Crystal  Space group  Functional  Result
Mn6FeCo intermetallic  P4/mmm, #123  r²SCAN+SOC  orbital moment μL of Fe for spins parallel to the a axis 0.022 μB; orbital moment μL of Co for spins parallel to the a axis 0.050 μB
iron nickel silicide Fe2Ni8Si  C2/m, #12  r²SCAN+SOC  μ_orb of Fe (spins ∥ b) 0.052 μB; μ_orb of Si (spins ∥ b) -0.002 μB; orbital moment of Fe with magnetisation in the [−0.40 0 1] direction 0.052 μB; orbital moment of Si with magnetisation in the [−0.40 0 1] direction -0.002 μB
niobium chromium gallium carbide Nb3CrGa2C2  P3m1, #156  r²SCAN+SOC  orbital moment per Cr atom (M ∥ c) -0.002 μB; orbital moment μL of Cr for spins parallel to the a axis -0.004 μB
Zr6MnAu2 intermetallic  P-62m, #189  r²SCAN+SOC  orbital moment per Mn atom (M ∥ c) 0.007 μB; orbital moment μL of Mn for spins parallel to the a axis 0.000 μB
MoFe14Al intermetallic  Cmmm, #65  r²SCAN+SOC  orbital moment per Mo atom (M ∥ c) 0.016 μB; μ_orb of Mo (spins ∥ b) 0.005 μB
Sc3Fe2Co7  R-3m  r²SCAN+SOC  orbital moment per Fe atom (M ∥ c) 0.052 μB; orbital moment μL of Fe for spins parallel to the a axis 0.052 μB
CrTeS  P3m1, #156  r²SCAN+SOC  orbital moment per Cr atom (M ∥ c) -0.011 μB; orbital moment per Te atom (M ∥ c) 0.011 μB; orbital moment μL of Cr for spins parallel to the a axis 0.011 μB; orbital moment μL of Te for spins parallel to the a axis 0.019 μB
VLi2O2F  C2/m, #12  r²SCAN+SOC  orbital moment of V with magnetisation in the [1 0 0.42] direction -0.030 μB
CdI2-type TiCl2  -  r²SCAN+SOC  orbital moment of Ti with magnetisation in the [0.50 1 −0.19] direction -0.027 μB
ScMnPt2 intermetallic  I4/mmm, #139  r²SCAN+SOC  orbital moment per Mn atom (M ∥ c) 0.020 μB; orbital moment per Pt atom (M ∥ c) 0.042 μB; orbital moment μL of Mn for spins parallel to the a axis 0.013 μB; orbital moment μL of Pt for spins parallel to the a axis 0.033 μB
FeCo7Ni2  P-1  r²SCAN+SOC  m_orb(Fe) for M ∥ [4 −3 0] 0.062 μB; m_orb(Ni) for M ∥ [4 −3 0] 0.046 μB; orbital moment of Fe with magnetisation in the [0.83 1 −0.62] direction 0.049 μB; orbital moment of Ni with magnetisation in the [0.83 1 −0.62] direction 0.047 μB
HfFePdAl intermetallic  F-43m, #216  r²SCAN+SOC  orbital moment per Fe atom (M ∥ c) 0.040 μB; orbital moment μL of Fe for spins parallel to the a axis 0.033 μB
MnFe2 intermetallic  Cmcm, #63  r²SCAN+SOC  orbital moment μL of Mn for spins parallel to the a axis 0.004 μB; orbital moment per Mn atom (M ∥ c) 0.004 μB
Pd14PtAl intermetallic  Amm2, #38  r²SCAN+SOC  orbital moment μL of Pt for spins parallel to the a axis 0.098 μB; orbital moment per Pt atom (M ∥ c) 0.104 μB
Fe2Pt9Ga intermetallic  P4/mmm, #123  r²SCAN+SOC  orbital moment per Fe atom (M ∥ c) 0.040 μB; orbital moment μL of Fe for spins parallel to the a axis 0.050 μB
L12 Mn3Sb  Pm-3m  r²SCAN+SOC  orbital moment per Mn atom (M ∥ c) 0.025 μB; orbital moment per Sb atom (M ∥ c) 0.001 μB; orbital moment μL of Mn for spins parallel to the a axis 0.016 μB; orbital moment μL of Sb for spins parallel to the a axis 0.003 μB